formula, symmetry, method, volume [Å³ per atom]
monoclinic tristrontium tungstate, #12, PET-MAD-S 1.6 (machine-learned potential), 14.8